Calculated properties

r2SCAN run on Mg3Zn4O7 (R3m), +2% biaxial strain in the (0001) plane (remark: without LO-TO splitting) finished: ω_max(Γ) = 653 1/cm
PBEsol run on NiV (P2_1/m) (remark: without LO-TO splitting) finished: ω_max(Γ) = 305 1/cm
PBEsol run on ZnHg2Be2S5 (I-4m2), [110] axis strained uniaxially by -3.6% finished: V/N = 18.9 A^3/atom
PET-MAD-S 1.6 (machine-learned potential) run on NiAs-type TiSe (P6_3/mmc), under biaxial strain of +2% in the (11-20) plane finished: softest optical mode frequency at q = 0 (negative if unstable) = 163.7 1/cm
PBEsol run on AgAlS2 (P3m1) finished: shear modulus (VRH average) = 35.75 GPa, E_VRH = 94.46 GPa, elastic tensor component C11 = 135.5 GPa, elastic tensor component C12 = 52.28 GPa, elastic tensor component C13 = 58.45 GPa
PBEsol run on Y2CS (P6_3/mmc) finished: shear modulus (VRH average) = 77.07 GPa, E_VRH = 188.2 GPa, elastic tensor component C11 = 211.3 GPa, elastic tensor component C12 = 64.24 GPa, elastic tensor component C13 = 56.52 GPa, elastic tensor component C33 = 234.5 GPa
PET-OMAD-S (machine-learned potential) run on wurtzite InSb (P6_3mc), under biaxial strain of -4.5% in the (0001) plane finished: elastic strain energy = 39.45 meV/atom, direction-averaged in-plane stress σ_ip (positive for tension) = -4.264 GPa
PBEsol run on HfO2 (Pmn2_1), +3.38% shear, axes [100] and [010] finished: softest optical mode frequency at q = 0 (negative if unstable) = 114.2 1/cm, average ε_∞ = 5.112, zero-frequency electronic refractive index (directional average) = 2.261 [observed: unstrained HfO2 (phase not stated): electronic permittivity = 4 (refractive index squared), refractive index = 1.95 (infrared)]
HSE06 run on RhCuW2 (Pmm2) finished: computed electronic band gap = 0.00 eV
PBEsol run on BiTa2Li3O9 (P-3m1) (remark: without LO-TO splitting) finished: ω_max(Γ) = 914 1/cm
r2SCAN run on monoclinic NbAlO4, [010] axis strained uniaxially by -1.5% finished: computed minimum direct band gap = 4.319 eV
PBEsol run on ZnMoO4 (I41/a) finished: low-frequency dielectric constant = 24.0 [observed: ZnMoO4 (P-1): static permittivity = 8.67 (ceramic, microwave frequency)]